{"formula": "TiAg₈", "sg": "I4/mmm", "xc": "vdW-DF-cx", "remark": "doubtful: it includes the strain energy of another functional's geometry", "formation energy [eV/atom]": 0.07}
{"formula": "GaAl3P2Sb2", "sg": "Amm2", "xc": "PBEsol", "formation energy [eV/atom]": -0.26}
{"formula": "Ti₂MoRuN₄", "sg": "P6̄m2", "xc": "PBEsol", "formation energy [eV/atom]": -0.85}
{"formula": "LuScH₂Br₄", "sg": "P6̄", "xc": "MS0", "remark": "doubtful: it includes the strain energy of another functional's geometry", "formation energy [eV/atom]": -1.56}
{"formula": "Mg₂Ni₃As", "sg": "R3̄m", "xc": "LDA", "remark": "doubtful: it includes the strain energy of another functional's geometry", "formation energy [eV/atom]": -0.41}
{"formula": "Fe6CoMn2Ni3", "sg": "P4mm", "xc": "PET-OMat-S (machine-learned potential)", "formation energy [eV/atom]": -0.01}
{"formula": "C₁₂H₁₆NiO₂S₈", "sg": "P1̄", "xc": "r2SCAN+D3(BJ)", "remark": "doubtful: it includes the strain energy of another functional's geometry", "formation energy [eV/atom]": -0.15}
{"formula": "SrY2Te4", "sg": "P2/m", "xc": "PET-OMAD-S (machine-learned potential)", "formation energy [eV/atom]": -1.51}
{"formula": "LiBiSi₂O₆", "sg": "R3", "xc": "AM05", "remark": "doubtful: it includes the strain energy of another functional's geometry", "formation energy [eV/atom]": -2.07}
{"formula": "CsCrV₂O₇", "sg": "P2/c", "xc": "PBE+U", "formation energy [eV/atom]": -2.37}
{"formula": "ScPd₆Bi", "sg": "P4/mmm", "xc": "SevenNet-l3i5 (machine-learned potential)", "formation energy [eV/atom]": -0.54}
{"formula": "Rb₂FeSe₂O₆", "sg": "R3̄m", "xc": "PBEsol", "formation energy [eV/atom]": -1.23}
{"formula": "SnWSSe₃", "sg": "Pm", "xc": "r2SCAN+rVV10", "formation energy [eV/atom]": -0.39}
{"formula": "AgInSb", "sg": "R3m", "xc": "r2SCAN", "formation energy [eV/atom]": 0.15}
{"formula": "KIrS₂", "sg": "R3̄m", "xc": "r2SCAN", "formation energy [eV/atom]": -0.88}
{"formula": "tricarbon dioxide (C₃O₂)", "sg": "Cmce", "xc": "rev-vdW-DF2", "formation energy [eV/atom]": -0.31}
{"formula": "K3MnCl5", "sg": "I4/mcm", "xc": "r2SCAN", "formation energy [eV/atom]": -2.03}
{"formula": "Fe₂CoMn₃Ni₂", "sg": "R3m", "xc": "PBEsol", "remark": "doubtful", "formation energy [eV/atom]": 0.02}
{"formula": "MgCd3Se4", "sg": "C2/m", "xc": "optPBE-vdW", "formation energy [eV/atom]": -0.69}
{"formula": "barium metaniobate (BaNb₂O₆)", "sg": "Pbcn", "xc": "r2SCAN", "formation energy [eV/atom]": -3.15}
{"formula": "Zr₃Co₃Zn₂Hg", "sg": "Amm2", "case": "Pm-type order, 50% pairs of dissimilar atoms", "xc": "HSE06", "remark": "doubtful: it includes the strain energy of another functional's geometry", "formation energy [eV/atom]": -0.29}
{"formula": "Ca2NbO4", "sg": "I4/mmm", "xc": "HSE06", "formation energy [eV/atom]": -2.79}
{"formula": "CuLaOTe", "sg": "P4/nmm", "xc": "PBEsol", "formation energy [eV/atom]": -1.91}
{"formula": "TiPd₃Au₂", "sg": "Cmmm", "xc": "PBEsol", "formation energy [eV/atom]": -0.47}
{"formula": "Sr₃Pd₃Ga₂Sn", "sg": "Imm2", "xc": "r2SCAN", "formation energy [eV/atom]": -0.67}
{"formula": "Zr₂Ru₃PdSi₂Ge", "sg": "Amm2", "xc": "HSE06", "formation energy [eV/atom]": -0.83}
{"formula": "C₄H₄O₂", "sg": "P2₁", "xc": "LDA", "formation energy [eV/atom]": -0.37}
{"formula": "Ca₆Tl₂O", "sg": "Fm3̄m", "xc": "PBEsol", "formation energy [eV/atom]": -0.91}
{"formula": "BaCaNH", "sg": "P6₃mc", "xc": "r2SCAN", "remark": "doubtful: two programs disagree under PBEsol", "formation energy [eV/atom]": -0.64}
{"formula": "Fe₄Co₃PtB₄", "sg": "Amm2", "xc": "PET-OMat-S (machine-learned potential)", "formation energy [eV/atom]": -0.23}
{"formula": "Sn₃Sc₆Te₁₁Se", "sg": "Cm", "xc": "r2SCAN+rVV10", "formation energy [eV/atom]": -1.08}
{"formula": "Co₅Ni₃Cu₂", "sg": "Amm2", "xc": "SevenNet-l3i5 (machine-learned potential)", "formation energy [eV/atom]": 0.04}